isolated neutral Nb–Rh atom pair, minimum-energy electronic state among those found | scalar-relativistic r2SCAN | highest occupied orbital energy (1.3 Å apart) -3.44 eV | highest occupied orbital energy (1.4 Å apart) -3.34 eV | highest occupied orbital energy (1.5 Å apart) -3.23 eV | highest occupied orbital energy (1.6 Å apart) -2.87 eV | highest occupied orbital energy (1.8 Å apart) -3.21 eV | highest occupied orbital energy (2 Å apart) -3.50 eV
Rh (Fm-3m), diffusion of interstitial Br, HBr and H2 partial pressures of 1 bar each, dilute-solution approximation, compound formation neglected | r2SCAN + harmonic transition-state theory (remark: not checked against measurements; the small cell strains the interstitial, raising its energy; the small cell strains the saddle, raising its energy) | log10 of the permeability in atoms/(m s) (100 °C) -102.8 | log10 of the permeability in atoms/(m s) (400 °C) -49.2 | log10 of the permeability in atoms/(m s) (800 °C) -24.3
bond scission of adsorbed BH2Cl that gives BH2* and Cl* on cobalt (0001) | RPBE//rev-vdW-DF2 | activation barrier from the adsorbed reactant 0.27 eV | energy of the transition state relative to the gas-phase reactant -0.85 eV
pristine (110) facet of W, ordered monolayer of the amine C18H39N (R-NH2 → RNH2*, R = octadecyl) | optB88-vdW on rev-vdW-DF2 geometries (remark: this kind of calculation missed its lab check) | packing density with the lowest energy per molecule (out of 3.54, 4.04 and 4.72) 3.54 molecules/nm²
amorphous InGaZnO4, Ga atom (bonded to 4 O and 1 H; to 4 O without the defect; 1.68 Å from the defect) at an O vacancy holding two H (charge 0; as two H on metals; the missing O was bonded to 2 Ga and 1 Zn; nearest metals Ga at 1.9 Å, Zn at 2.1 Å, Ga at 2.5 Å, Ga at 3.1 Å and Zn at 3.4 Å) | r2SCAN (remark: not checked against measurements; a learned potential made the glass; with the core hole its sign may differ) | initial-state Ga 1s binding-energy shift (relative to its element's mean in the defect-free film) -0.04 eV | initial-state Ga 1s binding-energy shift (relative to the same atom without the defect) -0.07 eV
gas-phase reaction MoF6 + Si(CH3)(OSiH3)3 → Mo(CH3)F5 + SiF(OSiH3)3, second reactant: a molecular model of a methyl; surface modeled: a low-k organosilicate | PW6B95-D3(BJ)//ωB97X-D3(BJ) (remark: not checked against measurements) | activation enthalpy at 298 K (from separated reactants, singlet path) 180.0 kJ/mol
the gas-phase dissociation Al(AsH3) → Al + AsH3 | PBE0-D3(BJ)//ωB97X-D3(BJ) (remark: not checked against measurements) | bond dissociation energy at 0 K 0.34 eV
H-capped silicon (100)-(2×1) surface, one H on each atom of the dimers, reaction Si-H* + B2H6 → Si-B2H5* + H2, simulation cell cross-section 1.18 nm² | r2SCAN+rVV10 (remark: not checked against measurements; other bonds change too; the gaseous product is hardly bound there) | reaction energy (from the separated reactants to the adsorbed products) 1.08 eV
SiO2 on Si(110), Si atom (bonded to 3 O at 1.62 to 1.64 Å and 1 Si at 2.41 Å; 1.2 Å from the defect's centre; 4.0 Å into the amorphous SiO2 from the interface) at an O vacancy (charge 0; 3.4 Å into the amorphous SiO2 from the interface) in a stack | HSE06 (remark: one small model of the interface) | intrinsic-atomic-orbital (IAO) charge of Si (ground state) 1.39 e
gaseous MoO2Br, name: bromodioxomolybdenum | PBE0-D3(BJ)//ωB97X-D3(BJ) (remark: not checked against measurements) | vertical ionization energy 9.52 eV | adiabatic ionization energy 9.20 eV | vertical electron affinity 2.12 eV
one Ir atom on free-standing graphene with a Stone-Wales defect | RPBE on r2SCAN+rVV10 geometries (remark: the same calculation in r2SCAN+rVV10 missed its lab check; the atom heals the defect; the highest hop lies on one face, not in the crossing) | energy relative to the free atom (at the transition state for passing through) 0.19 eV | energy relative to an adatom on the pristine sheet (at the transition state for passing through) 0.84 eV
a-InZnO (In:Zn = 1:1), Zn atom (neighbours O at 1.94, 1.97, 2.00 and 2.45 Å; H at 1.66 Å; nearest metal Zn at 2.68 Å; 1.66 Å from the defect) at interstitial H (charge 0; as H on metal; nearest metals Zn at 1.7 Å, In at 2.2 Å, Zn at 2.3 Å, In at 2.6 Å and Zn at 2.9 Å) | LAK on r2SCAN geometries (remark: a learned potential made the glass; the structure isn't a minimum in HSE06; this form is never the stable one in HSE06) | net s spin on the atom (in its PAW sphere) -0.007 electrons | net p spin on the atom (in its PAW sphere) 0.005 electrons | net d spin on the atom (in its PAW sphere) 0.089 electrons